Calculated properties

| Formula | Case | Method | Result |
|---|---|---|---|
| antipolar orthorhombic (Pbca) Hf0.5Zr0.5O2 with uncompensated vacancies on 1.56% of the O sites | clamped to the polar phase's (111) plane at -2% biaxial strain, in its own lowest orientation, one quasi-random Hf16Zr16O63 cell | r2SCAN+rVV10 | average QTAIM atomic charge of Hf 2.73 e; average QTAIM atomic charge of Zr 2.61 e; average QTAIM atomic charge of O -1.35 e |
| Pca2₁ Hf0.5Zr0.5O2:N (3.12% anion-site substitution, 1.56% of O sites vacant for charge compensation) | 0% biaxial strain relative to the polar phase's (111) plane, lowest-energy orientation for this phase, one Hf16Zr16O61N2 SQS cell | r2SCAN+rVV10 | average QTAIM atomic charge of Hf 2.72 e; average QTAIM atomic charge of Zr 2.67 e; average QTAIM atomic charge of O -1.36 e; average QTAIM atomic charge of N -1.71 e |